Computed values

## AlAs3BGa [Cm], Sn(As) center (site 1 of 3), 1 in 18
DFT-PBEsol results
calculated E_gap (HOMO-LUMO): 0.000 eV

## AgGa4Ge3Sr2 [C222], In(Ga) center (site 2 of 3), 1 in 12
DFT-PBEsol results
DOS near EF (about ±0.4 eV): 0.319 states/eV per atom